Computed values

## Al4C8Hf5Na in No. 166
r2SCAN meta-GGA results
magnetization M: 0.0 μB/atom